PBE run on LaY in R-3m, #166 finished: E_f = 0.01 eV/atom
PET-OMAD-S (machine-learned potential) run on Mo6GaAs in Pm-3, #200 finished: E_f = -0.16 eV/atom
PBE run on cubic perovskite yttrium monoaluminate finished: E_f = -3.17 eV/atom; vs experiment: YAlO3 (perovskite, Pnma): formation enthalpy = -1813.4 kJ/mol (298 K)
PBEsol run on CrTaSe4 in Cmmm, #65 finished: E_f = -0.48 eV/atom
PW91 run on CdI2-type iron dibromide (remark: doubtful: it includes the strain energy of another functional's geometry) finished: E_f = -0.63 eV/atom; vs experiment: formation enthalpy = -251 kJ/mol (298 K)
PW91 run on niobium(III) nitride in P63mc, #186 (remark: doubtful: it includes the strain energy of another functional's geometry) finished: E_f = -0.83 eV/atom; vs experiment: NbN (phase not stated): formation enthalpy = -59 kcal/mol (298 K)
r2SCAN run on TiCd in P4/nmm, #129 finished: E_f = -0.08 eV/atom
PET-OMAD-S+D3(BJ) (machine-learned potential) run on In4Ga2As3Sb3 in C2, #5 finished: E_f = -0.08 eV/atom
PBE run on Ga4Al4NP7 in Cm, #8 finished: E_f = -0.47 eV/atom
PBE run on strontium aluminum niobate in P4/mmm, #123 (remark: doubtful: it includes the strain energy of another functional's geometry) finished: E_f = -2.89 eV/atom
revPBE+D3(BJ) run on Ba2Ag2CSe in P-6m2, #187 finished: E_f = -0.02 eV/atom
SevenNet-l3i5 (machine-learned potential) run on CaSrRu2O6 in Imm2, #44 finished: E_f = -1.77 eV/atom